Crystal, Symmetry, Method, Remark, E_form [eV per atom]
LaLuO3, P-6m2, LDA, doubtful: it includes the strain energy of another functional's geometry, -3.50
AlTlSb2, I-42d, rev-vdW-DF2, doubtful: it includes the strain energy of another functional's geometry, 0.03